| Formula | System | Theory | Remark | Result |
|---|---|---|---|---|
| gaseous RhCl3 | name: rhodium trichloride | ωB97M-V//ωB97X-D3(BJ) | not checked against measurements; a ground state's spin is unsure | vertical ionization energy 10.26 eV; adiabatic ionization energy 10.31 eV; vertical electron affinity 3.11 eV; adiabatic electron affinity 4.24 eV |
| gaseous Si(CF3)Cl3 | name: trichloro(trifluoromethyl)silane | B2GP-PLYP-D3(BJ)//ωB97X-D3(BJ) | not checked against measurements | vertical ionization energy 12.02 eV; adiabatic ionization energy 10.84 eV; anion vertical detachment energy 2.93 eV |
| gaseous Hf(OMe)3(SMe) | name: (methanethiolato)trimethoxohafnium | B2GP-PLYP-D3(BJ)//ωB97X-D3(BJ) | not checked against measurements | vertical ionization energy 8.37 eV; adiabatic ionization energy 7.92 eV |
| gaseous nPrCOOH | name: butyric acid | r²SCAN-D4//ωB97X-D3(BJ) | this method's mean absolute error is over its lab check's limit | vertical ionization energy 10.12 eV |
| gaseous TaF(OH) | name: fluoro(hydroxo)tantalum | r²SCAN-D4//ωB97X-D3(BJ) | not checked against measurements; a ground state's spin is unsure | vertical ionization energy 7.72 eV; adiabatic ionization energy 7.31 eV; vertical electron affinity 0.72 eV; adiabatic electron affinity 0.72 eV; anion vertical detachment energy 0.76 eV |
| gaseous Ga(vinyl) | name: vinylgallium | B2GP-PLYP-D3(BJ)//ωB97X-D3(BJ) | not checked against measurements | vertical ionization energy 8.04 eV; adiabatic ionization energy 7.85 eV |
| gaseous GeH3(OtBu) | name: (tert-butoxy)germane | ωB97M-V//ωB97X-D3(BJ) | not checked against measurements | vertical ionization energy 9.63 eV; adiabatic ionization energy 9.04 eV |
| gaseous AlH(PH3) | name: hydrido(phosphine)aluminium | PBE0-D3(BJ)//ωB97X-D3(BJ) | not checked against measurements | vertical ionization energy 7.28 eV; adiabatic ionization energy 6.85 eV; vertical electron affinity 0.31 eV; adiabatic electron affinity 0.45 eV; anion vertical detachment energy 0.55 eV |
| gaseous IrCp(chd) | name: (1,3-cyclohexadiene)(cyclopentadienyl)iridium | B2GP-PLYP-D3(BJ)//ωB97X-D3(BJ) | not checked against measurements | vertical ionization energy 7.28 eV; adiabatic ionization energy 6.79 eV |
| gaseous ZnCl2(CO) | name: carbonyldichlorozinc | r²SCAN-D4//ωB97X-D3(BJ) | not checked against measurements | vertical ionization energy 10.64 eV; adiabatic ionization energy 10.33 eV; vertical electron affinity 0.42 eV; adiabatic electron affinity 1.71 eV; anion vertical detachment energy 2.45 eV |
| gaseous W(CO)2(N2) | name: dicarbonyl(dinitrogen)tungsten | B2GP-PLYP-D3(BJ)//ωB97X-D3(BJ) | not checked against measurements | vertical ionization energy 7.89 eV; adiabatic ionization energy 7.90 eV; vertical electron affinity 1.68 eV; adiabatic electron affinity 1.79 eV; anion vertical detachment energy 1.80 eV |
| gaseous TiCl3(NEtMe) | name: trichloro(ethylmethylamido)titanium | PBE0-D3(BJ)//ωB97X-D3(BJ) | not checked against measurements | vertical ionization energy 9.12 eV; vertical electron affinity 1.54 eV; adiabatic electron affinity 2.09 eV; anion vertical detachment energy 2.48 eV |
| gaseous ZrF2(NMe2)2 | name: bis(dimethylamido)difluorozirconium | PBE0-D3(BJ)//ωB97X-D3(BJ) | not checked against measurements | vertical ionization energy 8.22 eV; adiabatic ionization energy 7.44 eV |
| gaseous GeH(OH) | name: hydrido(hydroxo)germanium | r²SCAN-D4//ωB97X-D3(BJ) | not checked against measurements | vertical ionization energy 9.18 eV; adiabatic ionization energy 8.90 eV; vertical electron affinity 0.54 eV; adiabatic electron affinity 0.71 eV; anion vertical detachment energy 0.77 eV |
| gaseous TiCl4(NH3) | name: amminetetrachlorotitanium | ωB97M-V//ωB97X-D3(BJ) | not checked against measurements | vertical ionization energy 10.88 eV; adiabatic ionization energy 9.86 eV; vertical electron affinity 2.30 eV |
| gaseous BMe(NEt2) | name: (diethylamido)(methyl)boron | B2GP-PLYP-D3(BJ)//ωB97X-D3(BJ) | not checked against measurements | vertical ionization energy 6.77 eV; adiabatic ionization energy 5.36 eV |